Simulation summary

Within derived from Berry phases for the Born charges (r²SCAN+U), Mn1 O5 Sr2 Ti1 (Ima2) is found to have a largest principal component of the Born dynamical charge on titanium of 6.61 e.